Computed values

monoclinic Br$_8$Ce$_2$LiTl in P2/m by r2SCAN+U → electron effective mass m$_e$* along the b direction 15 m_e